Simulation summary

L12 AuAg3 by EAM (force field) → ΔE relative to R-3m 17.05 meV/atom
rhombohedral GeSb2Se4 [R-3m], -1.5% biaxial strain in the (0001) plane by DFT-PBEsol → cell length a 3.798 Å, cell length c 39.13 Å, mass density 6.442 g/cc, mean nearest-neighbour (NN) spacing 2.737 Å, d_min(Sb–first shell) 2.795 Å, d_max from Sb to its first coordination shell 2.795 Å
ScAsO4 [I41/a] by MACE-MPA-0 (machine-learned potential) (remark: without LO-TO splitting) → ω_max(Γ) 755 1/cm
rhombohedral Mg2SnGeO6 [R3] by rigid-ion Morse (force field) → compression modulus 203 GPa
WSeTe, sheet, +2.4% biaxial strain in its plane by DFT-PBEsol (remark: without LO-TO splitting) → ω_max(Γ) 276 1/cm
rhombohedral PbCdSiTe4 [R3m] by SevenNet-l3i5 (machine-learned potential) → compression modulus 36 GPa
FeCoPtNi [Pmmm], +5.4% shear strain between [001] and [010] by EAM (force field) → E(ε) − E(0) 9.378 meV/atom, shear component of the stress tensor 4.790 GPa
cubic Mn3InN [Pm-3m] by DFT-HSE06 → magnetic moment per atom 1.91 μB per atom; vs experiment: saturation moment per atom 0.618 μB (perovskite, ferromagnetic, per Mn atom)
monoclinic RuCo2NiSi8 [P2/m], +0.5% biaxial strain in the (001) plane by DFT-PBEsol → volume per atom 13.2 Å^3/atom
Cu2GaAlO4 [P-3m1] by DFT-PBEsol → lowest Γ-point phonon frequency excluding acoustic modes (imaginary reported as negative) 60.94 1/cm, average electronic part of the relative permittivity 5.787, directionally averaged long-wavelength refractive index 2.406, optical birefringence (extraordinary minus ordinary) -0.320
orthorhombic BaSrRu2O6 [Amm2], +2.4% uniaxial strain along [100] by DFT-PBE → N(E) within ~0.2 eV of EF 0.656 states/eV per atom
LiCaAlP2 [Pmmm] by PBEsol+D3 (remark: doubtful: it includes the strain energy of another functional's geometry) → heat of formation -0.26 eV per atom